First-principles data

[DFT-r2SCAN] ordered CuIn₀.₅Ga₀.₅S₂ (I-4, No. 82), [001], [110] shear strain component = +3.6%: min. optical phonon freq. at Γ (imag. as negative) = 75.80 cm⁻¹